Calculations on the band of the Si-O stretch of O bonded to La and Si (the lower in wavenumber of 2 such; one mode per cell) at the reacting site after the step La-O-H* + Hf(NMe2)4 → La-O-Hf(NMe2)3* + HNMe2 (earlier: LaCp3 binds at O-H and loses Cp as CpH, then H2O replaces the grafted group's Cp with OH, releasing CpH (twice)) on α-cristobalite SiO2(101) with a single-silanol density of 4.9 nm⁻² (supercell cross-section 1.6 nm²) with PBEsol (remark: such values missed their lab check in r2SCAN+rVV10; another conformer than in r2SCAN+rVV10; other bonds also changed, which the equation doesn't show; the product may have lower forms) yield a harmonic wavenumber of 978 cm-1.